First-principles data

Ir(In) in InAlP2 in P-4m2 was studied in DD-RSH-CAM, where its distance between Ir and its nearest neighbor P in the +2 charge state equals 2.27 Å, its displacement of Ir from the lattice site in charge state +2 equals 0.02 Å, its distance between Ir and its nearest neighbor P in the +1 charge state equals 2.30 Å, its displacement of Ir from the lattice site in charge state +1 equals 0.02 Å, its distance between Ir and its nearest neighbor P in the 0 charge state equals 2.30 Å and its displacement of Ir from the lattice site in charge state 0 equals 0.03 Å.